formula  space group  system  functional  remark  result  experiment
Al2As5Ga4N  No. 6  -  DFT-LDA  -  computed gap between filled and empty levels 0.053 eV  -
delafossite silver indium oxide  No. 166  (11-20) surface plane, d_slab = 9.9 Å  DFT (PBEsol)  -  mean distance to the nearest neighbour 2.067 Å; distance between the film's outermost nuclei 8.259 Å; shortest distance between two atoms 2.027 Å  -
TaSSe  P63mc  sheet, 2 layers  vdW-DF-C09  doubtful  work function 5.8 eV  -
BaTiO3  C2221  neutral O vacancy (site 5 of 5), 30-atom cell, from the pure elements  DFT (PBE)  -  formation energy 4.8 eV  -
orthorhombic lanthanum gallate  No. 62  (100) surface plane, d_slab = 11.0 Å  DFT (PBEsol)  -  ionization energy 6.0 eV  -
GeO6Si2  No. 5  -  r2SCAN+D3(BJ)  doubtful: it includes the strain energy of another functional's geometry  energy of mixing from SiO2 and GeO2 in the P3221 structure 9.557 meV/atom  -
HfNbC2  P4/mmm  (110) surface, 6.9 Å film  DFT (PBE)  -  mean distance to the nearest neighbour 2.221 Å; distance between the film's outermost nuclei 4.610 Å; shortest distance between two atoms 2.105 Å  -
stishovite (SiO2)  P42/mnm  (110) surface, 8.9 Å film  DFT-LDA  -  ionization energy 8.0 eV  SiO2 (amorphous): ionisation energy 9.4 eV
GaInS3  No. 161  -  PET-OMat-S (machine-learned potential)  without LO-TO splitting  highest zone-center phonon 337 cm⁻¹  -
BeCdSn2P4  I-4  -  RPBE  -  computed band gap 0.7 eV  -
K2ClBr  R-3m  (11-20) surface, 6.8 Å film  HSE06@PBE  -  computed smallest direct gap 5.003 eV  -
InSbSeTe2  No. 160  freestanding sheet, number of layers: 3  revPBE+D3(BJ)  doubtful: the gap is so narrow that the bands may be inverted  electron effective mass 0.29 electron masses  -